First-principles data

Within rev-vdW-DF2, the W_3 cluster on NH<sub>2</sub>/H-terminated Si(100)-(2×1) (one NH<sub>2</sub> and one H per dimer, all NH<sub>2</sub> on the same side of the dimer row) (lowest-energy structure found, surface reactions included) (remark: the same calculation in r2SCAN+rVV10 missed its lab check; an atom lies within the surface; includes the cost of raising sunken adatoms to the surface; it reacts with the surface, and a lower structure may well be missing) is found to have a −E<sub>form</sub> per atom of the adsorbed cluster, relative to isolated adatoms (positive = stable) of 1.36 eV.
Within RPBE, a 4-atom Mo cluster on bare TiN(100) (lowest form found, unreacted with the surface) (remark: the same calculation in r2SCAN+rVV10 missed its lab check) is found to have a −E<sub>form</sub> per atom of the adsorbed cluster, relative to isolated adatoms (positive = stable) of 2.01 eV, an E<sub>detach</sub> (one atom to an isolated adatom) of 3.41 eV, an energy per metal atom referenced to the bulk phase of the metal of 1.95 eV, a mean adsorption energy per atom relative to free atoms (positive = exothermic) of 3.70 eV and a fragmentation energy into adsorbed clusters of 2 and 2 atoms of 2.91 eV.
Mo3 adsorbed on CH<sub>3</sub>-terminated α-cristobalite SiO<sub>2</sub>(101) (4.9 Si-CH<sub>3</sub>/nm²) (most stable structure located, not reacted with the substrate) was studied in rev-vdW-DF2 (remark: the same calculation in r2SCAN+rVV10 missed its lab check; rests on an intact structure that is metastable against reacting with the surface), where its −E<sub>form</sub> per atom of the adsorbed cluster, relative to isolated adatoms (positive = stable) equals 2.35 eV, its E<sub>detach</sub> (one atom to an isolated adatom) equals 2.68 eV, its energy per metal atom referenced to the bulk phase of the metal equals 4.18 eV and its mean adsorption energy per atom relative to free atoms (positive = exothermic) equals 2.58 eV.